1. orthorhombic Ba₂CdAs₂ (Cmc2₁): r2SCAN net magnetic moment μ 0.0 μB per atom
2. MgZnAs2 (Pca21): r2SCAN net magnetic moment μ 0.0 μB per atom
3. CuMgScS3 (R3m): r2SCAN net magnetic moment μ 0.0 μB per atom
4. Mg13ZnGe14Sb27P (P1): HSEsol net magnetic moment μ 0.0 μB per atom
5. rhombohedral Sc₃AlO₆ (R3̄): r2SCAN net magnetic moment μ 0.0 μB per atom
6. La3Y2Hf5N10 (C2/m): r2SCAN net magnetic moment μ 0.0 μB per atom
7. cubic TlAt (Fm3̄m): HSE06 net magnetic moment μ 0.0 μB per atom
8. orthorhombic Ba₂Ge₂BN (Imm2): r2SCAN net magnetic moment μ 0.0 μB per atom
9. orthorhombic Ba₆Mg₂MnHfMo₂O₁₈ (Immm): r2SCAN+U net magnetic moment μ 0.0 μB per atom
10. triclinic Na₄Ag₄GaAl₇O₁₆ (P1): HSE06 net magnetic moment μ 0.0 μB per atom
11. rhombohedral La₂Th₂UO₁₀ (R3̄m): r2SCAN net magnetic moment μ 0.0 μB per atom
12. triclinic NbMo₆Se₈ (P1): PBEsol (remark: the magnetic order is undecided) net magnetic moment μ 0.0 μB per atom
13. trigonal CsFe₆Co₁₄As₆ (P3̄m1): r2SCAN net magnetic moment μ 1.5 μB per atom
14. K2Ca7 (P-3m1): r2SCAN+rVV10 net magnetic moment μ 0.0 μB per atom
15. monoclinic ZnZrN₂ (P2/m): HSE06 net magnetic moment μ 0.0 μB per atom
16. monoclinic CuTaO₃ (C2/m): PBEsol net magnetic moment μ 0.0 μB per atom
17. hexagonal NaTi₁₂B₆N₆S₆ (P6̄2m): r2SCAN net magnetic moment μ 0.0 μB per atom
18. tetragonal CaMnSiH (P4/nmm): r2SCAN (remark: the magnetic order is undecided) net magnetic moment μ 0.0 μB per atom
19. RuOsSi3 (Pbcn): r2SCAN net magnetic moment μ 0.0 μB per atom
20. tetragonal KNbO₃ (P4mm): HSE06 net magnetic moment μ 0.0 μB per atom
21. Ba13CaAcBi7In6O42 (R3): r2SCANh net magnetic moment μ 0.0 μB per atom
22. rhombohedral DyAl₃C₃ (R3m): r2SCAN+rVV10 (remark: 4f moments left out) net magnetic moment μ 0.0 μB per atom
23. orthorhombic BiRh₃Te₂ (Cmcm): r2SCAN+rVV10 net magnetic moment μ 0.0 μB per atom
24. LaRhC2 (P41): r2SCAN net magnetic moment μ 0.0 μB per atom